Calculated properties

According to harmonic transition-state theory on RPBE//rev-vdW-DF2, SiCH3(ads) → CH3(ads) + Si(ads) on Si-terminated TaSi2(10-12) has a base-10 logarithm of the forward reaction rate constant in s⁻¹ at 200 °C of -4.5, a base-10 logarithm of the forward reaction rate constant in s⁻¹ at 300 °C of -1.6, a base-10 logarithm of the forward reaction rate constant in s⁻¹ at 400 °C of 0.6 and a log10 of the backward rate constant in site⁻¹ s⁻¹ at 300 °C and unit coverages of 2.4.
According to harmonic transition-state theory on optB88-vdW//rev-vdW-DF2, the CHCHCHCHC + O → CHCCHCHC + OH reaction with all species adsorbed on W(110) (remark: the same calculation in rev-vdW-DF2 missed its lab check on barriers) has a log10(kf/s⁻¹) at 200 °C, per site at unit coverages of -2.7, a log10(kf/s⁻¹) at 300 °C, per site at unit coverages of 0.1, a log10(kf/s⁻¹) at 400 °C, per site at unit coverages of 2.0 and a log10 of the backward rate constant in site⁻¹ s⁻¹ at 300 °C and unit coverages of 4.3.
At the harmonic transition-state theory on r2SCAN+rVV10//rev-vdW-DF2 level, I atom transfer from adsorbed AlClI to the Al-terminated θ-CuAl2(001) surface, leaving AlCl* (remark: the same calculation in rev-vdW-DF2 missed its lab check on barriers; the saddle has no imaginary mode on a rigid slab) shows a base-10 logarithm of the forward reaction rate constant in s⁻¹ at 200 °C of 7.2, a base-10 logarithm of the forward reaction rate constant in s⁻¹ at 300 °C of 8.1, a base-10 logarithm of the forward reaction rate constant in s⁻¹ at 400 °C of 8.8 and a log10 of the backward rate constant in site⁻¹ s⁻¹ at 300 °C and unit coverages of 9.3.
According to harmonic transition-state theory on rev-vdW-DF2, the reaction Mo(CH3C(CH2)(CH3)N)((CH3)3CN)Cl2* → Mo((CH3)3CN)Cl2* + CH3C(CH2)(CH3)N* on Mo(110) (remark: this method missed its lab check on barriers; the barrier may be far too high, as the path may not begin at the reactant's lowest pose; further bonds break past the saddle) has a base-10 logarithm of the forward reaction rate constant in s⁻¹ at 200 °C of 5.7, a base-10 logarithm of the forward reaction rate constant in s⁻¹ at 300 °C of 7.0 and a base-10 logarithm of the forward reaction rate constant in s⁻¹ at 400 °C of 7.8.
According to harmonic transition-state theory on RPBE//rev-vdW-DF2, the formation of Al(N(CH3)2)3Br* and ScBr2* from Al(N(CH3)2)3* and ScBr3* on the Al/Sc termination of Al3Sc(111) has a log10(kf/s⁻¹) at 200 °C, per site at unit coverages of -1.6, a log10(kf/s⁻¹) at 300 °C, per site at unit coverages of 0.5, a log10(kf/s⁻¹) at 400 °C, per site at unit coverages of 2.1 and a log10 of the backward rate constant in site⁻¹ s⁻¹ at 300 °C and unit coverages of 13.1.
According to harmonic transition-state theory on rev-vdW-DF2, the surface reaction Ta(NH2)(HF)F3* → Ta(NH2)F3* + HF* on the N termination of ε-phase TaN(10-11) (remark: this method missed its lab check on barriers; freeing the products takes more than this barrier; a reactant or product has no intact minimum) has a base-10 logarithm of the forward reaction rate constant in s⁻¹ at 200 °C of 11.7, a base-10 logarithm of the forward reaction rate constant in s⁻¹ at 300 °C of 11.9 and a base-10 logarithm of the forward reaction rate constant in s⁻¹ at 400 °C of 12.1.
According to harmonic transition-state theory on optB88-vdW//rev-vdW-DF2, the reaction RhCp(CO)* → Rh(CO)* + (Cp)* on Rh(211) (remark: the same calculation in rev-vdW-DF2 missed its lab check on barriers; the saddle has no imaginary mode on a rigid slab) has a base-10 logarithm of the forward reaction rate constant in s⁻¹ at 200 °C of 9.5, a base-10 logarithm of the forward reaction rate constant in s⁻¹ at 300 °C of 10.1, a base-10 logarithm of the forward reaction rate constant in s⁻¹ at 400 °C of 10.5 and a log10 of the backward rate constant in site⁻¹ s⁻¹ at 300 °C and unit coverages of 10.2.
According to harmonic transition-state theory on rev-vdW-DF2, Ti(C2H5)F3* → TiF3* + C2H5* on Al-terminated Al3Ti(110) (remark: this method missed its lab check on barriers) has a base-10 logarithm of the forward reaction rate constant in s⁻¹ at 200 °C of 3.9, a base-10 logarithm of the forward reaction rate constant in s⁻¹ at 300 °C of 5.7, a base-10 logarithm of the forward reaction rate constant in s⁻¹ at 400 °C of 6.9 and a log10 of the backward rate constant in site⁻¹ s⁻¹ at 300 °C and unit coverages of 9.7.
According to harmonic transition-state theory on optB88-vdW//rev-vdW-DF2, CH3CH(a) → CH3(a) + CH(a), CoSi(100), Co/Si termination (remark: the same calculation in rev-vdW-DF2 missed its lab check on barriers) has a base-10 logarithm of the forward reaction rate constant in s⁻¹ at 200 °C of 1.6, a base-10 logarithm of the forward reaction rate constant in s⁻¹ at 300 °C of 3.7, a base-10 logarithm of the forward reaction rate constant in s⁻¹ at 400 °C of 5.2 and a log10 of the backward rate constant in site⁻¹ s⁻¹ at 300 °C and unit coverages of 4.1.
According to harmonic transition-state theory on rev-vdW-DF2, the Cl-transfer step from adsorbed BHCl2 to the Ni(111) surface, BHCl2* → BHCl* + Cl* (remark: this method missed its lab check on barriers) has a base-10 logarithm of the forward reaction rate constant in s⁻¹ at 200 °C of 11.8, a base-10 logarithm of the forward reaction rate constant in s⁻¹ at 300 °C of 12.0, a base-10 logarithm of the forward reaction rate constant in s⁻¹ at 400 °C of 12.1, a log10 of the backward rate constant in site⁻¹ s⁻¹ at 300 °C and unit coverages of 5.7 and a base-10 logarithm of the reactive sticking coefficient at 300 °C of 0.0.
According to harmonic transition-state theory on optB88-vdW//rev-vdW-DF2, the reaction SiBr2I* → SiBr2* + I* on Si-terminated tetragonal WSi2(112) (remark: the same calculation in rev-vdW-DF2 missed its lab check on barriers) has a base-10 logarithm of the forward reaction rate constant in s⁻¹ at 200 °C of 10.3, a base-10 logarithm of the forward reaction rate constant in s⁻¹ at 300 °C of 10.6, a base-10 logarithm of the forward reaction rate constant in s⁻¹ at 400 °C of 10.9 and a log10 of the backward rate constant in site⁻¹ s⁻¹ at 300 °C and unit coverages of 6.8.
According to harmonic transition-state theory on rev-vdW-DF2, the dissociation step CH3NH(a) → CH3(a) + NH(a) on the Si-terminated C49-TiSi2(021) slab (bulk cell with a < c < b) (remark: this method missed its lab check on barriers) has a base-10 logarithm of the forward reaction rate constant in s⁻¹ at 200 °C of -9.0, a base-10 logarithm of the forward reaction rate constant in s⁻¹ at 300 °C of -5.0, a base-10 logarithm of the forward reaction rate constant in s⁻¹ at 400 °C of -2.2 and a log10 of the backward rate constant in site⁻¹ s⁻¹ at 300 °C and unit coverages of -11.6.
At the harmonic transition-state theory on RPBE//rev-vdW-DF2 level, the reaction Ir(MeCp)(cod)* → Ir(cyclo[CCH2CH2CHCHCH2CH2CH])(MeCp)* + H* on Ir(111) precovered with 0.6 (MeCp) per nm² (1.61 nm² cell, cod: 1,5-cyclooctadiene) (remark: may be too fast, as any rise to the separated fragments isn't counted; the reactant is unbound in this method, so this means little) shows a base-10 logarithm of the forward reaction rate constant in s⁻¹ at 200 °C of -7.5, a base-10 logarithm of the forward reaction rate constant in s⁻¹ at 300 °C of -4.2 and a base-10 logarithm of the forward reaction rate constant in s⁻¹ at 400 °C of -1.9.
According to harmonic transition-state theory on r2SCAN+rVV10//rev-vdW-DF2, the conversion of adsorbed ethylcyclopentadiene to surface-bound ethylcyclopentadienyl and atomic hydrogen on Co(0001) (EtCpH: 1-ethylcyclopentadiene) (remark: the same calculation in rev-vdW-DF2 missed its lab check on barriers) has a base-10 logarithm of the forward reaction rate constant in s⁻¹ at 200 °C of 10.6, a base-10 logarithm of the forward reaction rate constant in s⁻¹ at 300 °C of 11.0, a base-10 logarithm of the forward reaction rate constant in s⁻¹ at 400 °C of 11.4, a log10 of the backward rate constant in site⁻¹ s⁻¹ at 300 °C and unit coverages of 4.6 and a base-10 logarithm of the reactive sticking coefficient at 300 °C of 0.0.
At the harmonic transition-state theory on RPBE//rev-vdW-DF2 level, the surface reaction CF2C(O)CC(CF)O_ads → CF2C(O)CCO_ads + CF_ads over Cu(111) shows a base-10 logarithm of the forward reaction rate constant in s⁻¹ at 200 °C of 0.9, a base-10 logarithm of the forward reaction rate constant in s⁻¹ at 300 °C of 3.0, a base-10 logarithm of the forward reaction rate constant in s⁻¹ at 400 °C of 4.4 and a log10 of the backward rate constant in site⁻¹ s⁻¹ at 300 °C and unit coverages of -0.1.
According to harmonic transition-state theory on rev-vdW-DF2, the reaction cyclo[C(CH2CH3)(SiH)CHCHCHCH]* → cyclo[C(CH2CH3)(Si)CHCHCHCH]* + H* on Ni/Si-terminated NiSi(010) (axes b < a < c) (remark: this method missed its lab check on barriers) has a base-10 logarithm of the forward reaction rate constant in s⁻¹ at 200 °C of 9.6, a base-10 logarithm of the forward reaction rate constant in s⁻¹ at 300 °C of 10.2, a base-10 logarithm of the forward reaction rate constant in s⁻¹ at 400 °C of 10.7 and a log10 of the backward rate constant in site⁻¹ s⁻¹ at 300 °C and unit coverages of 9.4.
According to harmonic transition-state theory on optB88-vdW//rev-vdW-DF2, the reaction CH3C(O)CHCCHC* + O* → CH2C(O)CHCCHC* + OH* on Ru(0001) (remark: the same calculation in rev-vdW-DF2 missed its lab check on barriers; the barrier may be too low, as DFT didn't follow the whole path) has a log10(kf/s⁻¹) at 200 °C, per site at unit coverages of -2.6, a log10(kf/s⁻¹) at 300 °C, per site at unit coverages of 0.1, a log10(kf/s⁻¹) at 400 °C, per site at unit coverages of 1.9 and a log10 of the backward rate constant in site⁻¹ s⁻¹ at 300 °C and unit coverages of 4.2.
At the harmonic transition-state theory on r2SCAN+rVV10//rev-vdW-DF2 level, the reaction Ti(N(CH3)2)2CpN* + H* → Ti(N(CH3)2)CpN* + HN(CH3)2* on N/Ti-terminated TiN(100) (remark: the same calculation in rev-vdW-DF2 missed its lab check on barriers) shows a log10(kf/s⁻¹) at 200 °C, per site at unit coverages of 1.3, a log10(kf/s⁻¹) at 300 °C, per site at unit coverages of 3.5, a log10(kf/s⁻¹) at 400 °C, per site at unit coverages of 4.9 and a log10 of the backward rate constant in site⁻¹ s⁻¹ at 300 °C and unit coverages of -4.2.
At the harmonic transition-state theory on r2SCAN+rVV10//rev-vdW-DF2 level, the reaction CCC* → C2* + C* on Si-terminated TiSi(210) (axes b < c < a) (remark: the same calculation in rev-vdW-DF2 missed its lab check on barriers; the surface itself rearranges) shows a base-10 logarithm of the forward reaction rate constant in s⁻¹ at 200 °C of -9.3, a base-10 logarithm of the forward reaction rate constant in s⁻¹ at 300 °C of -5.4, a base-10 logarithm of the forward reaction rate constant in s⁻¹ at 400 °C of -2.6 and a log10 of the backward rate constant in site⁻¹ s⁻¹ at 300 °C and unit coverages of 1.9.
At the harmonic transition-state theory on r2SCAN+rVV10//rev-vdW-DF2 level, the O-transfer step from adsorbed CH3O to the Pt(111) surface, CH3O* → CH3* + O* (remark: the same calculation in rev-vdW-DF2 missed its lab check on barriers) shows a base-10 logarithm of the forward reaction rate constant in s⁻¹ at 200 °C of -2.2, a base-10 logarithm of the forward reaction rate constant in s⁻¹ at 300 °C of 0.5, a base-10 logarithm of the forward reaction rate constant in s⁻¹ at 400 °C of 2.4 and a log10 of the backward rate constant in site⁻¹ s⁻¹ at 300 °C and unit coverages of -3.5.
According to harmonic transition-state theory on optB88-vdW//rev-vdW-DF2, Al(C2H5)Cl2* → AlCl2* + C2H5* on Al-terminated Al3Ta(110) (remark: the same calculation in rev-vdW-DF2 missed its lab check on barriers; the saddle is mainly another motion than the bond's breaking) has a base-10 logarithm of the forward reaction rate constant in s⁻¹ at 200 °C of 5.3, a base-10 logarithm of the forward reaction rate constant in s⁻¹ at 300 °C of 6.6, a base-10 logarithm of the forward reaction rate constant in s⁻¹ at 400 °C of 7.4, a log10 of the backward rate constant in site⁻¹ s⁻¹ at 300 °C and unit coverages of 10.9 and a base-10 logarithm of the reactive sticking coefficient at 300 °C of 0.0.
At the harmonic transition-state theory on RPBE//rev-vdW-DF2 level, the reaction MoF6* + Si* → MoF5* + SiF* on Si-terminated Mo3Si(110) shows a log10(kf/s⁻¹) at 200 °C, per site at unit coverages of 0.2, a log10(kf/s⁻¹) at 300 °C, per site at unit coverages of 2.2, a log10(kf/s⁻¹) at 400 °C, per site at unit coverages of 3.7 and a log10 of the backward rate constant in site⁻¹ s⁻¹ at 300 °C and unit coverages of -2.5.
At the harmonic transition-state theory on r2SCAN+rVV10//rev-vdW-DF2 level, the reaction HCl* + O* → OH* + Cl* on Si-terminated hexagonal MoSi2(10-11) (remark: the same calculation in rev-vdW-DF2 missed its lab check on barriers) shows a log10(kf/s⁻¹) at 200 °C, per site at unit coverages of 7.9, a log10(kf/s⁻¹) at 300 °C, per site at unit coverages of 8.5, a log10(kf/s⁻¹) at 400 °C, per site at unit coverages of 8.9 and a log10 of the backward rate constant in site⁻¹ s⁻¹ at 300 °C and unit coverages of -1.6.
According to harmonic transition-state theory on RPBE//rev-vdW-DF2, Rh(CH3C(CH2)CH3)Cl2(ad) → RhCl2(ad) + CH3C(CH2)CH3(ad) on RhAl(110) (Al/Rh termination) (remark: no saddle, as the path falls straight to the products) has a base-10 logarithm of the forward reaction rate constant in s⁻¹ at 200 °C of 11.2, a base-10 logarithm of the forward reaction rate constant in s⁻¹ at 300 °C of 11.5, a base-10 logarithm of the forward reaction rate constant in s⁻¹ at 400 °C of 11.8 and a log10 of the backward rate constant in site⁻¹ s⁻¹ at 300 °C and unit coverages of 10.4.